Calculated properties

Calculations on a surface Hf atom (bonded to 6 O, and to N of the adsorbate; 1.5 Å below the adsorbate-free surface's top heavy atom) beside the adsorbed product of the step O-Ta(NtBu)(NEt2)2* + H2O → O-Ta(NtBu)(NEt2)(OH)* + HNEt2 (earlier: Ta(NtBu)(NEt2)3 binds at O-H and loses NEt2 as HNEt2) on hydroxylated monoclinic HfO2 (-111) facet with 2.3 terminal OH and 2.3 μ-OH groups per nm² (0.76 nm⁻² coverage) with PBEsol ΔSCF on r2SCAN+rVV10 geometries (remark: its lab check passed, but had no case like this; its calibration, in a metal, may not carry over; the product may have lower forms; less sure for a transition metal in a compound) yield a Hf 4f7/2 core ionization energy (relative to the vacuum level of the surface with no adsorbate, calibrated using one experimental peak) of 20.88 eV.